DFT results

Crystal; Space group; System; Theory; Remark; Result
AlVO2Se2; P-6m2; -; PBE+D3(BJ); doubtful; density of states within about 0.2 eV of the Fermi level 0.500 states/eV per atom
TaAsCl; -; atomically thin sheet, uniaxial strain ε_xx = +1.6%, x ∥ shortest lattice vector; DFT (PBEsol); doubtful: the cells may differ in a second way, such as a distortion that only some of them made, so their differences needn't come from the stated change; "density of states within about 0.2 eV of the Fermi level 0.422 states/eV per atom; energy relative to the unstrained cell -4.736 meV/atom; uniaxial stress, positive in tension -1.869 N/m"
HfPtTe4; P2/m; -; r2SCAN+rVV10; -; density of states within about 0.2 eV of the Fermi level 0.289 states/eV per atom
Li2Ga; Cmcm; -; SCAN; -; density of states within about 0.2 eV of the Fermi level 0.227 states/eV per atom
Sr2HfNbO6; P4/mmm; -; LAK; -; density of states within about 0.2 eV of the Fermi level 0.244 states/eV per atom
SnReSe4; P-6m2; under +2.4% shear between [11-20] and [1-100]; r2SCAN+rVV10; -; density of states within about 0.2 eV of the Fermi level 0.448 states/eV per atom
Sb2RuFeO6; Pmm2; -; DFT (PBEsol); doubtful; "density of states within about 0.2 eV of the Fermi level 0.355 states/eV per atom; spin polarisation near the Fermi level -57.30 %; largest spin moment on one atom 3.458 μB"
Sr2RuNbO6; I4/m; -1.5% biaxial strain in the (001) plane, other dimensions held; rSCAN; -; "density of states within about 0.2 eV of the Fermi level 0.298 states/eV per atom; spin polarisation near the Fermi level -99.79 %; largest spin moment on one atom 0.817 μB"
BaSnO2S; P4/mmm; under 8 GPa pressure; PBE+D3; doubtful; density of states within about 0.2 eV of the Fermi level 0.054 states/eV per atom
PtMoTe4; P-3m1; -; rev-vdW-DF2; doubtful; density of states within about 0.2 eV of the Fermi level 0.534 states/eV per atom
antiperovskite Fe3RhN; Pm-3m; under biaxial strain of +1% in the (001) plane; DFT-LDA; -; "density of states within about 0.2 eV of the Fermi level 1.132 states/eV per atom; spin polarisation near the Fermi level -21.97 %; largest spin moment on one atom 2.435 μB"
Ni2NH; P-4m2; under 8 GPa pressure; BLYP; doubtful; density of states within about 0.2 eV of the Fermi level 0.251 states/eV per atom
bcc gold; -; -; DFT (PBE); -; "density of states within about 0.2 eV of the Fermi level 0.295 states/eV per atom; mean Fermi velocity 13.68 10⁵ m/s; energy relative to the fcc structure 23.29 meV/atom"
ZrHfGeN; R3m; constrained to the ZrHfSiN lattice; RPBE; -; "density of states within about 0.2 eV of the Fermi level 0.400 states/eV per atom; mean Fermi velocity 6.208 10⁵ m/s"
rhombohedral antimony; -; -; PBE+SOC; doubtful: the k-mesh, or the interpolation on it, may be too coarse; density of states within about 0.2 eV of the Fermi level 0.062 states/eV per atom
body-centered cubic molybdenum; -; -; DFT (PBEsol); -; "density of states within about 0.2 eV of the Fermi level 0.630 states/eV per atom; mean Fermi velocity 7.757 10⁵ m/s"
WHfSe2Te2; P-6m2; -; DFT (PBEsol); -; density of states within about 0.2 eV of the Fermi level 0.355 states/eV per atom
HfWCN; Pmn21; on the lattice of NbWCN; DFT (PBE); -; density of states within about 0.2 eV of the Fermi level 0.614 states/eV per atom
Cd2YCP; P4mm; constrained to the Mg2YCP lattice; DFT (PBEsol); -; density of states within about 0.2 eV of the Fermi level 0.210 states/eV per atom
Pd3AuSn2; P-3m1; -; LAK; -; density of states within about 0.2 eV of the Fermi level 0.333 states/eV per atom
AgCu4NiSn2; R3m; under 2 GPa pressure; WC; -; density of states within about 0.2 eV of the Fermi level 0.307 states/eV per atom
Cd2STe; P4/mmm; -; PBEsol+U; -; "density of states within about 0.2 eV of the Fermi level 0.222 states/eV per atom; mean Fermi velocity 5.493 10⁵ m/s"
TaOS; Pmn21; under 1.5 GPa pressure; DFT (PBE); -; density of states within about 0.2 eV of the Fermi level 0.450 states/eV per atom
NaCuB2Te4; I422; under 2 GPa pressure; DFT (PBE); -; density of states within about 0.2 eV of the Fermi level 0.129 states/eV per atom
VTaCSi; R3m; ε_[0001] = +2%, uniaxial; DFT (PBE); -; "density of states within about 0.2 eV of the Fermi level 0.916 states/eV per atom; mean Fermi velocity 3.370 10⁵ m/s; energy relative to the unstrained cell 2.690 meV/atom; uniaxial stress, positive in tension 3.613 GPa"
fluorite-type cobalt disilicide; -; ε_[110] = +3%, uniaxial; DFT (PBE); -; "density of states within about 0.2 eV of the Fermi level 0.363 states/eV per atom; mean Fermi velocity 7.057 10⁵ m/s; energy relative to the unstrained cell 6.499 meV/atom; uniaxial stress, positive in tension 5.955 GPa"
RuPtNiSi6; P3m1; -; DFT (PBEsol); -; density of states within about 0.2 eV of the Fermi level 0.262 states/eV per atom
ScTi2V; Pmm2; constrained to the ScHf2V lattice; DFT (r2SCAN); doubtful; "density of states within about 0.2 eV of the Fermi level 1.027 states/eV per atom; mean Fermi velocity 2.019 10⁵ m/s; spin polarisation near the Fermi level -9.36 %; largest spin moment on one atom 2.477 μB"
SmAuGa3; I-4m2; -; DFT (PBE); -; "density of states within about 0.2 eV of the Fermi level 1.786 states/eV per atom; spin polarisation near the Fermi level 81.06 %; largest spin moment on one atom 5.444 μB"
WTiC2; R-3m; -; DFT-LDA; -; "density of states within about 0.2 eV of the Fermi level 0.309 states/eV per atom; mean Fermi velocity 6.054 10⁵ m/s"
Ti3MoSi3Ge; Pm; -; DFT (r2SCAN); -; density of states within about 0.2 eV of the Fermi level 0.496 states/eV per atom
NbWSe2Te2; P3m1; under biaxial strain of +3% in the (0001) plane; optB88-vdW; -; "density of states within about 0.2 eV of the Fermi level 0.598 states/eV per atom; energy relative to the unstrained cell 21.25 meV/atom; mean in-plane stress, positive in tension 4.322 GPa"